WReSe4 [P21/m], at 4 GPa; optB88-vdW; near-Fermi-level density of states (DOS, window half-width ≈ 0.4 eV) 0.324 states/eV per atom
monoclinic Ge1 O4 Si1 [Cc], using the SnSiO₄ cell parameters; r²SCAN (remark: doubtful); hole effective mass (harmonic mean over directions) 3.198 mₑ